First-principles data

Compound; Space group; System; Method; Remark; Result
Ga adatom on free-standing 1H-MoS2 monolayer with a MoS_6 vacancy, one Mo removed with all six nearest S; -; relaxed adsorption geometry; r2SCAN+rVV10; this method missed its lab check; perpendicular distance from the mid-plane of the sheet 0.00 angstrom
otherwise H-passivated Si(001)-2×1 surface with rebonded SB steps; -; "reaction BH3(g) → BH2* + H* (dissociative adsorption; BH2 goes to the Ge atom and H to the Si atom) at two neighbouring rebonded atoms at a step's foot (bare Si and bare Ge), 4.73 nm² simulation cell"; HSE06-D3(BJ)//r2SCAN+rVV10; not checked against measurements; reaction energy relative to the separated reactants -2.25 eV
dissociation of adsorbed CHOH into adsorbed HCO and H on Ni/Si-terminated NiSi(010) (b < a < c setting); -; -; harmonic transition-state theory on RPBE//rev-vdW-DF2; -; "log10(k_1/s⁻¹), forward step, T = 200 °C 7.7; log10(k_1/s⁻¹), forward step, T = 300 °C 8.6; log10(k_1/s⁻¹), forward step, T = 400 °C 9.3; lg(k_rev/s⁻¹) at 300 °C, site-normalised, unit coverages 1.7"
Ge(111) surface with each topmost Ge atom bonded to one H atom; -; "etch step (*Ge)GeH3 + H(g) → *Ge• + GeH4(g) (H• breaking the last Ge-Ge back bond; once the site has reacted with 2 H2), lateral cell size: 1.25 nm²"; r2SCAN+rVV10; may include the relief of strain in an etched pit; outward surface dipole change per cell from before to after the step, with any gas-phase product removed 0.03 e Å
bare Cu(111); -; ordered monolayer of the carboxylic acid C5H10O2 (R-COOH → RCOO* + ½ H2, R = butyl), 3.64 molecules per nm², 1 per cell; rev-vdW-DF2; "this kind of calculation missed its lab check; such tilts were far too large"; polar angle of the tail axis measured from the substrate normal 62 degrees
(11-20)-cut slab of B4 (wurtzite, P63mc) GaN with 8 cationic layers and vacuum on both sides; -; pristine surface; one-shot HSE06 on r2SCAN+rVV10 orbitals and geometries; "not checked against measurements; the k-mesh can miss a band edge"; mean electron affinity χ of the two faces, referenced to the bulk conduction band minimum 3.50 eV
SnF4 (001) surface; -; reaction Sn(PMe3)2* + 4 F* → Sn vacancy + SnF4(PMe3)2(g) at a top Sn atom (originally bonded to 6 F), in-plane supercell area: 1.65 nm2; RPBE//r2SCAN+rVV10; "not checked against measurements; a state may be metastable"; desorption energy (E_des) of the etch product 1.07 eV
bare Si(100), with buckled dimers (p(2×2)); -; Cl atom (bonded to Si of the surface) of reacted SiHCl3 (split into Cl2HSi (on Si) and Cl (on Si)), coverage 0.85 per nm²; r2SCAN+rVV10; other products may be lower; "r(Cl_ads–Si_surf) 2.08 angstrom; height h above the top non-H atom of the adsorbate-free slab 1.6 angstrom"
wurtzite AlN containing 25 at.% lanthanum relative to total cations; -; zero external stress, random alloy modelled by one Al36La12N48 SQS; LDA; -; open-circuit longitudinal sound velocity along the c axis 7.76 km/s
ion-pair production in the gas phase (e + Cr(CO)5 → CO⁺ + Cr(CO)4⁻ + e); -; -; r2SCAN-D4//ωB97X-D3(BJ); not checked against measurements; thermodynamic threshold energy at 0 K 13.68 eV
gas-phase dissociation ZrCl4(NCMe) → ZrCl3(NCMe) + Cl; -; NCMe: acetonitrile; r2SCAN-D4//ωB97X-D3(BJ); not checked against measurements; bond dissociation energy at 0 K 4.65 eV
N on O's site in amorphous In-Zn oxide (In:Zn = 1:1); -; at an O site originally bonded to Zn at 1.93 Å, In at 2.11 Å, In at 2.13 Å, In at 2.62 Å; HSE06 (relaxed in HSE06); "a learned potential made the glass; not checked against measurements, and a related check on crystals missed; the RPA puts such levels lower in energy; one site in one model"; (−/+) transition level below the conduction band 0.65 eV
amorphous indium zinc oxide with an atomic In:Zn ratio of 1:3; -; "Zn atom (neighbours O at 1.89, 1.99 and 2.00 Å; H at 1.71 Å; nearest metal Zn at 2.72 Å; 1.71 Å from the defect) at an O vacancy holding one H (charge -1; as H on metal; the missing O was bonded to 1 In and 3 Zn; nearest metals Zn at 2.0 Å, Zn at 2.1 Å, Zn at 2.4 Å, In at 2.5 Å and Zn at 3.1 Å)"; HSE06 on r2SCAN geometries; "such values missed their lab check; a learned potential made the glass; it may ionize in a larger cell; metals trap two of the electrons, and in HSE06 such forms are almost never as stable as charge +1; includes a lasting rearrangement of the glass"; "QCC C_Q for Zn-67 17.2 MHz; electric-field-gradient (EFG) asymmetry η 0.73"
InGaZnO4 in the amorphous phase; -; O atom (bonded to 2 In and 1 Ga at 1.87 to 2.24 Å), defect-free, melt-quenched sample 3; r2SCAN; "such values missed their lab check; a learned potential made the glass"; "¹⁷O QCC (C_Q) 5.88 MHz; electric-field-gradient (EFG) asymmetry η 0.33"
tetragonal BaTiO3; P4mm; S_O defect, substitutional site 1b, coordination number 2 with Ti ligands, mean bond length at the site 2.05 Å; G0W0 from r2SCAN + r2SCAN relaxation energies; "the perfect host is probably unstable at 0 K; the host's gap is unsure; not converged with the cell's size; not checked against measurements"; (2+/3+) triple donor level above the valence band 0.26 eV
ZrO2 (polar orthorhombic, Pca2_1) co-doped with Gd on 6.25% and Sc on 6.25% of cation sites, with charge-compensating vacancies on 3.12% of the O sublattice; -; zero external stress, random alloy modelled by one Zr28Gd2Sc2O62 SQS; LDA; "not checked against measurements; a more distorted form of the stress-free polar phase is lower"; "Hill bulk modulus, B_H 218 GPa; G_VRH 88 GPa"
a-SiO2 (4.1 Si-CH3/nm²); -; "C atom (in a molecule with no bond to the surface; bonded to 2 C and 2 Co) of intact adsorbed dicobalt hexacarbonyl tert-butylacetylene, surface coverage 0.69 nm⁻²"; r2SCAN ΔSCF on r2SCAN+rVV10 geometries; "not checked against measurements; one small patch, and a learned potential made the glass"; "core-level C 1s binding-energy shift (relative to C bonded to 2 C and 2 Co in gaseous CCTBA) -0.95 eV; initial-state part of the C 1s shift (relative to C bonded to 2 C and 2 Co in gaseous CCTBA) -0.41 eV; final-state (screening) part of the C 1s shift (relative to C bonded to 2 C and 2 Co in gaseous CCTBA) -0.54 eV"
C; Fd-3m; O on C's site next to Sn on C's site, charge 0, atom: C with 3 C at 1.49 to 1.56 Å and 1 Sn at 2.24 Å, 2.2 Å from the defect; r2SCAN ΔSCF; such values missed their lab check; "E_B(C 1s) − E_B(C 1s, perfect crystal) -2.41 eV; initial-state contribution to the C 1s core-level shift relative to the perfect crystal -2.05 eV; final-state contribution to the C 1s core-level shift relative to the perfect crystal -0.36 eV"
AlAs; F-43m; slip by 1/6[11-2] on (111), glide set, on the plane adjacent to a pre-existing intrinsic stacking fault, as in twinning; HSE06 on r2SCAN geometries; not checked against measurements; "γ_us (normal relaxation only, referenced to perfect crystal) 1369 mJ/m²; generalized stacking fault energy (GSFE) at the end of the slip path, referenced to the perfect crystal, relaxed only normal to the fault plane 19.9 mJ/m²"
a-In–Ga–Zn–O with cation ratio In:Ga:Zn = 10:1:1; -; O atom (bonded to 3 In and 1 Ga at 1.95 to 2.22 Å), defect-free, melt-quenched sample 3; r2SCAN with semicore states; "such values missed their lab check; a learned potential made the glass"; ¹⁷O QCC (C_Q) -3.06 MHz
SiH3OC(CH3)(CHC(CH3)(O)) adsorbate on Mo(321); -; -; optB88-vdW//rev-vdW-DF2; "the same calculation in rev-vdW-DF2 missed its lab check on binding energies; a lower, chelated state may have been missed; some starts fell apart, so it may be short-lived"; "Gibbs free energy change on adsorption (harmonic) at 200 °C and 10 Pa -2.55 eV; Gibbs free energy change on adsorption (harmonic) at 300 °C and 10 Pa -2.22 eV; Gibbs free energy change on adsorption (harmonic) at 400 °C and 10 Pa -1.90 eV"
ZrO2 (polar orthorhombic Pca2₁) doped with Er on 18.8% of the cation sublattice and charge-balanced by vacancies on 4.69% of O sites; -; zero external stress, random alloy modelled by one Zr26Er6O61 SQS; HSE06; "not checked against measurements; the polar phase is strongly distorted; a more distorted form of the stress-free polar phase is lower"; "a lattice parameter 5.243 angstrom; unit-cell dimension along the b axis 5.121 angstrom; unit-cell edge c 5.158 angstrom"
a-HfO2/a-InGa3Zn2O8 stack; -; "O atom (bonded to 1 Zn at 2.06 Å and 3 Hf at 2.15 to 2.20 Å; 4.7 Å from the defect's centre; 2.6 Å into the amorphous HfO2 from the interface) at an O vacancy (charge +2; 5.8 Å into the amorphous HfO2 from the interface) in a stack"; HSE06 ΔSCF; "atoms' shifts narrowly missed their lab check; one small model of the interface"; O 1s binding energy shift with respect to the same atom without the defect 0.97 eV
bare Co(0001) substrate; -; ordered monolayer of the sulfonic acid C18H38O3S (R-SO3H → RSO3* + ½ H2, R = octadecyl); r2SCAN+rVV10 on rev-vdW-DF2 geometries; "not checked against measurements; a small difference, which magnifies errors"; "incremental reaction energy per added molecule (3.17 → 3.81 nm⁻², negative if exothermic) -3.1 eV; incremental reaction energy per added molecule (3.81 → 4.76 nm⁻², negative if exothermic) -3.3 eV"
outward diffusion of H at the Si-terminated MnP-type RhSi(011) surface; -; axes b < a < c, 1.3 H atoms/nm², from its most stable site up to 2.15 Å deep to that on the surface; BEEF-vdW on rescaled rev-vdW-DF2 geometries; not checked against measurements; overall activation barrier E_a (not ZPE-corrected) 0.23 eV
surface reaction CH2CHCH(ads) + O(ads) → CH2CHC(ads) + OH(ads) on Ir(111); -; -; r2SCAN+rVV10//rev-vdW-DF2; the same calculation in rev-vdW-DF2 missed its lab check; activation energy relative to the separately adsorbed reactants 1.41 eV
Pt(111) with 0.9 O per nm² on its terrace; -; etch step *PtO + *O → PtO2(g) (the Pt is an adatom, and takes O from the terrace), 1.07 nm² cell; rev-vdW-DF2//r2SCAN+rVV10; "not checked against measurements; its electronic state is in doubt"; "forward activation energy 0.68 eV; activation energy of the reverse reaction, measured from the adsorbed products 0.36 eV; overall activation barrier including product desorption (maximum energy increase from any state to a subsequent one) 2.37 eV"
RhOCp adsorbed on Rh(111); -; -; rev-vdW-DF2; -; "nearest-neighbor distance from adsorbate Rh to surface Rh 2.56 angstrom; minimum bond length from adsorbed-species oxygen to surface rhodium 2.00 angstrom; d_max(Rh-C) within the adsorbate 2.25 angstrom; longest C–C bond in the adsorbed species 1.44 angstrom; Rh–O bond distance in the adsorbate 2.02 angstrom"
a shorted capacitor of wurtzite AlN (0001) between Ru(0001) electrodes; -; 12 cation planes thick, hcp Ru strained to fit the film, abrupt single-domain model; PBEsol with a finer k-mesh on r2SCAN+rVV10 geometries; "the same calculation in HSE06 missed its lab check; sensitive to the k-mesh"; "n-type SBH (polarization away from the interface) 2.57 eV; n-type SBH (polarization into the interface) 2.70 eV; hole Schottky barrier height with polarization pointing away from the interface 1.66 eV; φ_Bp at the interface where P points from the film into the electrode 1.53 eV"
a 4-layer stack of MoSe2 in AbA BcB CbC BaB stacking; -; sites lettered from the bottom, anions in capitals; rev-vdW-DF2 with spin-orbit coupling; not checked against measurements; "vacuum-aligned VBM at Γ (upper-side vacuum) -5.279 eV; fraction of the VBM state localized on layer 1 from the bottom 6 %; fraction of the VBM state localized on layer 2 from the bottom 32 %; fraction of the VBM state localized on layer 3 from the bottom 45 %; fraction of the VBM state localized on layer 4 from the bottom 16 %; conduction band edge at a fraction 0.56 of the path from Γ to K with respect to the vacuum level above the slab -4.357 eV"
TiN (100), bare; -; "reaction BuCCH → C6H9* + H* (by C-H scission, on the surface's metal atoms; BuCCH = 1-hexyne), 1.16 nm² surface unit cell, gas-phase pressure of 10 Pa"; transition-state theory on r2SCAN+rVV10; this method missed its lab check on sticking probabilities; "activation energy for reaction out of the adsorbed state from the Arrhenius equation at 250 °C 1.10 eV; base-10 logarithm of the Arrhenius A factor for reaction from the adsorbed precursor state in s⁻¹ at 250 °C 14.1; lg(k/s⁻¹) for the reaction starting from the adsorbed state, 250 °C 3.5; log10 k_r (reverse reaction, k_r in s⁻¹) at 250 °C 6.9; log10 of the reaction probability per impingement at T = 250 °C -4.4"
an O vacancy near the interface of amorphous Al2O3 on β-Ga2O3(-201); -; 6.0 Å into the β-Ga2O3 from interface 2, at a site bonded to 4 Ga; HISS; "one site in one model; the same calculation in HSE06 missed its lab check"; U_eff (q = +1) -1.38 eV